Computed values

We ran r2SCAN on an O atom (bonded to 2 In and 1 Zn at 1.91 to 2.14 Å) in amorphous InGaZnO4 of low density (5.24 g/cm³) (defect-free, quenched sample 6) (remark: such values missed their lab check; a learned potential made the glass) and found that its oxygen-17 quadrupolar coupling C_Q is 3.72 MHz and its EFG asymmetry parameter η is 0.84.

When an O atom (bonded to 4 Ga; 3.94 Å from the defect) at an O vacancy holding one H (charge -1; as H on metal; the missing O was bonded to 3 Ga; nearest metals Ga at 1.5 Å, Ga at 1.6 Å, Ga at 2.1 Å, Ga at 2.7 Å and Ga at 3.4 Å) in amorphous In-Ga-Zn-O (In:Ga:Zn = 1:4:1) is calculated with LAK on r2SCAN geometries (remark: such values missed their lab check; a learned potential made the glass; metals trap two of the electrons, and in HSE06 such forms are almost never as stable as charge +1), the oxygen-17 quadrupolar coupling C_Q is 4.20 MHz.

We ran r2SCAN on an O atom (bonded to 1 In and 3 Zn at 1.95 to 2.11 Å) in a-InZnO (In:Zn = 1:3) (defect-free, melt-quenched sample 4) (remark: such values missed their lab check; a learned potential made the glass) and found that its oxygen-17 quadrupolar coupling C_Q is -1.75 MHz and its EFG asymmetry parameter η is 0.56.

When an O atom (bonded to 1 In and 2 Zn; 2.85 Å from the defect) at interstitial H (charge -1; as H on metal; nearest metals In at 1.9 Å, In at 2.3 Å, Zn at 2.6 Å, Zn at 2.9 Å and In at 3.2 Å) in amorphous In-Zn oxide (In:Zn = 5:1) is calculated with r2SCAN (remark: such values missed their lab check; a learned potential made the glass; usually not the lowest form at this charge), the oxygen-17 quadrupolar coupling C_Q is 4.73 MHz and the EFG asymmetry parameter η is 0.17.

When an O atom (bonded to 2 Ga and 1 Zn; 3.82 Å from the defect) at an O vacancy holding one H (charge +1; as H on metal; the missing O was bonded to 3 Ga; nearest metals Ga at 1.9 Å, Ga at 2.3 Å, Ga at 2.3 Å, Zn at 2.5 Å and Ga at 3.4 Å) in amorphous In-Ga-Zn-O (In:Ga:Zn = 1:2:1) is calculated with HSE06 on r2SCAN geometries (remark: such values missed their lab check; a learned potential made the glass), the oxygen-17 quadrupolar coupling C_Q is 5.07 MHz.

When an O atom (bonded to 1 In and 2 Zn at 1.86 to 1.97 Å) in amorphous In-Ga-Zn-O (In:Ga:Zn = 1:1:4) (defect-free, melt-quenched sample 1) is calculated with HSE06 on r2SCAN geometries (remark: such values missed their lab check; a learned potential made the glass), the oxygen-17 quadrupolar coupling C_Q is 4.68 MHz.

We ran LAK on r2SCAN geometries on an O atom (bonded to 3 In and 1 Zn; 3.49 Å from the defect) at an O vacancy holding one H (charge -1; as H on metal; the missing O was bonded to 3 In and 1 Zn; nearest metals In at 1.7 Å, In at 2.3 Å, In at 2.5 Å, In at 2.5 Å and Zn at 3.5 Å) in a-InZnO (In:Zn = 1:1) (remark: such values missed their lab check; a learned potential made the glass; it may ionize in a larger cell; metals trap two of the electrons, and in HSE06 such forms are almost never as stable as charge +1) and found that its oxygen-17 quadrupolar coupling C_Q is -2.36 MHz.

We ran r2SCAN on an O atom (bonded to 1 In and 2 Ga; 3.05 Å from the defect) at an O vacancy holding one H (charge -1; as H on metal; the missing O was bonded to 2 In and 1 Ga; nearest metals In at 1.8 Å, In at 2.2 Å, Ga at 2.9 Å, Ga at 3.2 Å and Ga at 3.2 Å) in a-InGaO (In:Ga = 2:1) (remark: such values missed their lab check; a learned potential made the glass; it may ionize in a larger cell; metals trap two of the electrons, and in HSE06 such forms are almost never as stable as charge +1) and found that its oxygen-17 quadrupolar coupling C_Q is 5.72 MHz and its EFG asymmetry parameter η is 0.64.